DFT results

Q: What does r²SCAN+rVV10 give for Y substituting for La in La3MnAlS7 [P63] (1 in 6) (remark: not the ground state; doubtful: it includes the strain energy of another functional's geometry)?
A: The ΔE_sub is 0.48 eV.

Task: estimate the r2SCAN meta-GGA result for the monoclinic SrCuBiS3(010) surface [P21/m] (t_film = 3.9 Å).
Answer: ionization energy 4.57 eV

Q: What does r2SCAN meta-GGA give for a neutral tellurium vacancy (VTe) (site 1 of 5) in tetragonal La4BiTe7 [P-4m2] (24-atom cell, chemical potentials of the pure elements) (remark: doubtful)?
A: The defect formation energy is 2.11 eV.

Q: What does GGA-PBEsol give for the tetragonal LaCuNiGe2(100) surface [I-4m2] (t_film = 6.3 Å)?
A: The γ_surf is 1.52 J/m2.

Task: estimate the vdW-DF3-opt1 result for a neutral strontium vacancy (VSr) in tetragonal Sr2Rh4CuSb3 [P-4m2] (30-atom cell, chemical potentials of the pure elements) (remark: doubtful: it includes the strain energy of another functional's geometry).
Answer: defect formation energy 3.70 eV

Q: What does GGA-PBEsol give for orthorhombic Mg4La3Ag4 [Immm]?
A: The E_form is -0.23 eV/atom.

Task: estimate the WC result for the (100) surface of KHS [Cmcm] (7.0 Å film).
Answer: electron affinity χ 1.33 eV

Task: estimate the r2SCAN meta-GGA result for O substituting for H (site 1 of 2) in CsMgH3 [R-3m] (11.1% O).
Answer: lattice constant a 6.227 angstrom, unit cell dimension c 22.26 angstrom, ⟨d⟩ from the doped site to its 2 NNs 1.956 angstrom and atomic volume change ΔΩ/Ω0 0.628 %